First-principles data

Q: What does r²SCAN give for a pair made of a N interstitial defect and a N interstitial defect ($\mathrm{N_{i}}$–$\mathrm{N_{i}}$) in 4H-carborundum (4H polytype, charge 0, C1 symmetry, local vibrational mode: the highest of 5 found about its light atoms, shared by the defect's N and N)?
A: The polar angle θ of the displacement relative to c (defect N with the smaller minimum N–C distance) is 73 °.

Q: What does r²SCAN give for a pair made of Hf substituting for Si and C substituting for Si (HfSi–CSi) in alpha-quartz silicon(IV) oxide (space group P3$_2$21, trigonal) (charge 0, C1 symmetry, local vibrational mode: the 3rd highest of 5, in a phonon gap) (remark: the structure may be metastable in r2SCAN)?
A: The angle of the mode eigenvector to the crystallographic c axis at the defect's carbon atom is 72 °.

Q: What does r²SCAN give for Li substituting for Ga (LiGa) in hexagonal gallium mononitride (charge 0, Cs but nearly C3v symmetry, local vibrational mode: the 4th highest of 5, in a phonon gap)?
A: The angle of the mode eigenvector to the crystallographic c axis at the defect's lithium atom is 71 °.

Q: What does r²SCAN give for C on N's site next to C on Si's site in beta-Si3N4 (space group P63/m) (charge +1, C1 symmetry, local vibrational mode: the 4th highest of 4, in a phonon gap) (remark: the structure may be metastable in r2SCAN; may lie within the host's longitudinal optical band)?
A: The angle between the c axis and the displacement of the defect C atom closest to N is 64 °.